trigonal MnNaCs2H6 (space group P-3m1), (0001)-plane biaxial strain: +3% | DFT-HSE06 | net spin moment: 0.20 μ_B/atom